DFT results

Within GGA-PBEsol, La2ON in No. 166 is found to have a formation energy of -2.24 eV/atom.